Task: estimate the r²SCAN result for Pt2RhGa intermetallic (space group No. 123).
Answer: electric field gradient (EFG) V_zz at rhodium nuclei -5.04 ×10²¹ V/m², Rh-site field-gradient asymmetry parameter 0.00, electric field gradient (EFG) V_zz at gallium nuclei 1.10 ×10²¹ V/m², Ga-site field-gradient asymmetry parameter 0.00, absolute value of the nuclear quadrupole coupling constant of gallium 4.53 MHz and maximum gallium nuclear quadrupole resonance (NQR) frequency 2.26 MHz

Task: estimate the r2SCAN+rVV10 result for C2H6ClN5O4 (space group No. 2).
Answer: electric field gradient (EFG) V_zz at chlorine nuclei -0.37 ×10²¹ V/m², Cl-site field-gradient asymmetry parameter 0.71, absolute value of the nuclear quadrupole coupling constant of chlorine 0.734 MHz and maximum chlorine nuclear quadrupole resonance (NQR) frequency 0.397 MHz

Q: What does r2SCAN+U give for the lithium lead copper fluoride Li2PbCuF8 (space group No. 65)?
A: The electric field gradient (EFG) V_zz at copper nuclei is 22.7 ×10²¹ V/m², the Cu-site field-gradient asymmetry parameter is 0.20, the absolute value of the nuclear quadrupole coupling constant of copper is 121 MHz and the maximum copper nuclear quadrupole resonance (NQR) frequency is 60.7 MHz.

Q: What does r²SCAN give for FeNiRh intermetallic (space group No. 44)?
A: The electric field gradient (EFG) V_zz at rhodium nuclei is 3.11 ×10²¹ V/m² and the Rh-site field-gradient asymmetry parameter is 0.80.

Q: What does r2SCAN+U+rVV10 give for MnC4H4O4·4H2O (space group No. 2)?
A: The electric field gradient (EFG) V_zz at manganese nuclei is -2.70 ×10²¹ V/m², the Mn-site field-gradient asymmetry parameter is 0.79, the absolute value of the nuclear quadrupole coupling constant of manganese is 21.6 MHz and the maximum manganese nuclear quadrupole resonance (NQR) frequency is 5.91 MHz.

Q: What does r²SCAN give for O-phase Ti2NbAl?
A: The electric field gradient (EFG) V_zz at titanium nuclei is 2.44 ×10²¹ V/m², the Ti-site field-gradient asymmetry parameter is 0.12, the absolute value of the nuclear quadrupole coupling constant of titanium is 14.6 MHz, the maximum titanium nuclear quadrupole resonance (NQR) frequency is 3.12 MHz, the electric field gradient (EFG) V_zz at niobium nuclei is -1.90 ×10²¹ V/m² and the Nb-site field-gradient asymmetry parameter is 0.76.

Q: What does r²SCAN give for the hafnium chromium germanide HfCrGe (space group No. 139)?
A: The electric field gradient (EFG) V_zz at hafnium nuclei is -5.50 ×10²¹ V/m², the Hf-site field-gradient asymmetry parameter is 0.00, the absolute value of the nuclear quadrupole coupling constant of hafnium is 448 MHz, the maximum hafnium nuclear quadrupole resonance (NQR) frequency is 96.1 MHz, the electric field gradient (EFG) V_zz at chromium nuclei is -1.49 ×10²¹ V/m² and the Cr-site field-gradient asymmetry parameter is 0.23.

Task: estimate the r²SCAN result for GdCrON (space group No. 29).
Answer: electric field gradient (EFG) V_zz at gadolinium nuclei 12.3 ×10²¹ V/m², Gd-site field-gradient asymmetry parameter 0.79, absolute value of the nuclear quadrupole coupling constant of gadolinium 377 MHz, maximum gadolinium nuclear quadrupole resonance (NQR) frequency 207 MHz, electric field gradient (EFG) V_zz at chromium nuclei -3.21 ×10²¹ V/m² and Cr-site field-gradient asymmetry parameter 0.27

Task: estimate the r2SCAN+rVV10 result for the radium thorium phosphide RaThP2 (space group No. 166).
Answer: electric field gradient (EFG) V_zz at radium nuclei -23.4 ×10²¹ V/m², Ra-site field-gradient asymmetry parameter 0.00, electric field gradient (EFG) V_zz at thorium nuclei 10.9 ×10²¹ V/m², Th-site field-gradient asymmetry parameter 0.00, absolute value of the nuclear quadrupole coupling constant of thorium 819 MHz and maximum thorium nuclear quadrupole resonance (NQR) frequency 246 MHz

Task: estimate the r²SCAN result for the aluminum zirconium nitride AlZr4N3 (space group No. 194).
Answer: electric field gradient (EFG) V_zz at aluminum nuclei -4.93 ×10²¹ V/m², Al-site field-gradient asymmetry parameter 0.00, absolute value of the nuclear quadrupole coupling constant of aluminum 17.5 MHz and maximum aluminum nuclear quadrupole resonance (NQR) frequency 5.24 MHz

Task: estimate the r²SCAN result for Y6C2Te3Se (space group No. 12).
Answer: electric field gradient (EFG) V_zz at carbon nuclei -0.53 ×10²¹ V/m², C-site field-gradient asymmetry parameter 0.04, electric field gradient (EFG) V_zz at selenium nuclei 4.92 ×10²¹ V/m² and Se-site field-gradient asymmetry parameter 0.42

Q: What does r2SCAN+U+rVV10 give for Tl2Cu3(AsF6)F6 (space group No. 166)?
A: The electric field gradient (EFG) V_zz at thallium nuclei is 1.98 ×10²¹ V/m², the Tl-site field-gradient asymmetry parameter is 0.00, the electric field gradient (EFG) V_zz at copper nuclei is -6.63 ×10²¹ V/m², the Cu-site field-gradient asymmetry parameter is 0.19, the absolute value of the nuclear quadrupole coupling constant of copper is 35.3 MHz and the maximum copper nuclear quadrupole resonance (NQR) frequency is 17.7 MHz.

Q: What does r2SCAN+rVV10 give for Rb2RuBr4F2 (space group C2/m)?
A: The electric field gradient (EFG) V_zz at rubidium nuclei is 2.10 ×10²¹ V/m², the Rb-site field-gradient asymmetry parameter is 0.31, the absolute value of the nuclear quadrupole coupling constant of rubidium is 6.78 MHz, the maximum rubidium nuclear quadrupole resonance (NQR) frequency is 3.45 MHz, the electric field gradient (EFG) V_zz at ruthenium nuclei is 13.9 ×10²¹ V/m² and the Ru-site field-gradient asymmetry parameter is 0.00.

Q: What does r²SCAN give for SrRhCu intermetallic (space group No. 12)?
A: The electric field gradient (EFG) V_zz at copper nuclei is 3.79 ×10²¹ V/m², the Cu-site field-gradient asymmetry parameter is 0.46, the absolute value of the nuclear quadrupole coupling constant of copper is 20.2 MHz and the maximum copper nuclear quadrupole resonance (NQR) frequency is 10.4 MHz.

Task: estimate the r2SCAN+rVV10 result for HgGaSCl (space group P3m1).
Answer: electric field gradient (EFG) V_zz at gallium nuclei -5.31 ×10²¹ V/m², Ga-site field-gradient asymmetry parameter 0.00, absolute value of the nuclear quadrupole coupling constant of gallium 22.0 MHz, maximum gallium nuclear quadrupole resonance (NQR) frequency 11.0 MHz, electric field gradient (EFG) V_zz at sulfur nuclei -7.21 ×10²¹ V/m² and S-site field-gradient asymmetry parameter 0.00

Q: What does r²SCAN give for the gadolinium copper germanide GdCu2Ge2 (space group No. 139)?
A: The electric field gradient (EFG) V_zz at gadolinium nuclei is 2.80 ×10²¹ V/m², the Gd-site field-gradient asymmetry parameter is 0.00, the absolute value of the nuclear quadrupole coupling constant of gadolinium is 86.1 MHz, the maximum gadolinium nuclear quadrupole resonance (NQR) frequency is 43.0 MHz, the electric field gradient (EFG) V_zz at copper nuclei is -1.02 ×10²¹ V/m² and the Cu-site field-gradient asymmetry parameter is 0.02.

Task: estimate the r2SCAN+rVV10 result for the calcium cadmium tin chloride Ca2CdSnCl8 (space group No. 10).
Answer: electric field gradient (EFG) V_zz at calcium nuclei -0.76 ×10²¹ V/m², Ca-site field-gradient asymmetry parameter 0.76, absolute value of the nuclear quadrupole coupling constant of calcium 0.752 MHz, maximum calcium nuclear quadrupole resonance (NQR) frequency 0.151 MHz, electric field gradient (EFG) V_zz at cadmium nuclei 1.83 ×10²¹ V/m² and Cd-site field-gradient asymmetry parameter 0.88

Task: estimate the r2SCAN+rVV10 result for C11H11Cl4N3OPd (space group No. 2).
Answer: electric field gradient (EFG) V_zz at oxygen nuclei -16.3 ×10²¹ V/m², O-site field-gradient asymmetry parameter 0.03, absolute value of the nuclear quadrupole coupling constant of oxygen 10.1 MHz and maximum oxygen nuclear quadrupole resonance (NQR) frequency 3.03 MHz

Task: estimate the r²SCAN result for MgTa4Rh5 intermetallic (space group No. 123).
Answer: electric field gradient (EFG) V_zz at magnesium nuclei 0.03 ×10²¹ V/m²

Task: estimate the r2SCAN+rVV10 result for C18H20N2NiO4 (space group No. 2).
Answer: electric field gradient (EFG) V_zz at nitrogen nuclei 8.64 ×10²¹ V/m², N-site field-gradient asymmetry parameter 0.31, absolute value of the nuclear quadrupole coupling constant of nitrogen 4.27 MHz, maximum nitrogen nuclear quadrupole resonance (NQR) frequency 3.54 MHz, electric field gradient (EFG) V_zz at nickel nuclei -19.8 ×10²¹ V/m² and Ni-site field-gradient asymmetry parameter 0.30

Q: What does r²SCAN give for RbCd(CO3)F (space group P-6m2)?
A: The electric field gradient (EFG) V_zz at fluorine nuclei is 9.82 ×10²¹ V/m² and the F-site field-gradient asymmetry parameter is 0.00.

Task: estimate the r2SCAN+rVV10 result for C10H10N4NiS4 (space group No. 15).
Answer: electric field gradient (EFG) V_zz at nickel nuclei -13.5 ×10²¹ V/m², Ni-site field-gradient asymmetry parameter 0.09, absolute value of the nuclear quadrupole coupling constant of nickel 52.8 MHz and maximum nickel nuclear quadrupole resonance (NQR) frequency 26.4 MHz

Q: What does r²SCAN give for the iridium zirconium germanide Ir2ZrGe (space group No. 63)?
A: The electric field gradient (EFG) V_zz at zirconium nuclei is 3.76 ×10²¹ V/m², the Zr-site field-gradient asymmetry parameter is 0.43, the absolute value of the nuclear quadrupole coupling constant of zirconium is 16.0 MHz, the maximum zirconium nuclear quadrupole resonance (NQR) frequency is 4.65 MHz, the electric field gradient (EFG) V_zz at germanium nuclei is 3.21 ×10²¹ V/m² and the Ge-site field-gradient asymmetry parameter is 0.50.

Task: estimate the r2SCAN+rVV10 result for the cesium thallium copper selenide CsTlCu2Se2 (space group No. 63).
Answer: electric field gradient (EFG) V_zz at cesium nuclei 5.62 ×10²¹ V/m², Cs-site field-gradient asymmetry parameter 0.83, absolute value of the nuclear quadrupole coupling constant of cesium 0.466 MHz, maximum cesium nuclear quadrupole resonance (NQR) frequency 0.093 MHz, electric field gradient (EFG) V_zz at thallium nuclei 8.62 ×10²¹ V/m² and Tl-site field-gradient asymmetry parameter 0.81